Calculations on the reaction of NbF$_{5}$ with SiH$_{2}$Cl$_{2}$ to form Nb(SiHCl$_{2}$)F$_{4}$ and HF in the gas phase with ωB97X-D3(BJ) yield a r(Nb–F) of the reacting bond in the first reactant of 1.87 angstrom, a Mayer bond order of the reacting Nb-F bond in the first reactant of 0.93, a Nb Hirshfeld charge (first reactant) of 1.16 e, a length of the reacting H–Si bond in the second reactant of 1.47 angstrom and a Mayer bond order (MBO) of the reactive H–Si bond in the second reactant of 0.94.
Calculations on the product complex for the gas-phase silylation reaction NbF$_{5}$ + SiHCl$_{3}$ → Nb(SiCl$_{3}$)F$_{4}$ + HF (singlet) with ωB97X-D3(BJ) yield an interatomic distance R(Nb-F) for the bond cleaved during the reaction of 2.35 angstrom, a Mayer bond order for the niobium–fluorine bond that undergoes cleavage in the reaction of 0.24, an interatomic distance R(H-Si) for the bond cleaved during the reaction of 2.65 angstrom, a Mayer bond order for the hydrogen–silicon bond that undergoes cleavage in the reaction of 0.00, a Nb–Si distance (bond formed in the reaction) of 2.66 angstrom and a Mayer bond index of the Nb-Si bond that the reaction creates of 0.88.